DFT (PBEsol) run on Si_1 on Zr(0001) finished: nearest-neighbour distance to Zr at the preferred adsorption site = 2.59 angstrom, adsorption height at the most stable site, measured from the clean surface's topmost atom = 1.53 angstrom, absolute value of the Hirshfeld-projected spin moment on the adatom, most stable site = 0.00 μB